Computed values

Within transition-state theory on r2SCAN+rVV10, the reaction O-H* + TiCl4 → O-TiCl3* + HCl (first ligand exchange) on hydroxylated (-111) surface of monoclinic ZrO2, bearing 4.5 bridging OH groups per square nanometre (slab model with a 1.33 nm² lateral cell) (remark: this method missed its lab check on barriers) is found to have a common logarithm of the rate constant in s⁻¹ for the adsorbed reactant to cross the barrier at 100 °C of 1.9, a common logarithm of the rate constant in s⁻¹ for the adsorbed reactant to cross the barrier at 200 °C of 4.1, a common logarithm of the rate constant in s⁻¹ for the adsorbed reactant to cross the barrier at 300 °C of 5.6 and a common logarithm of the rate constant in s⁻¹ for the adsorbed reactant to cross the barrier at 400 °C of 6.6.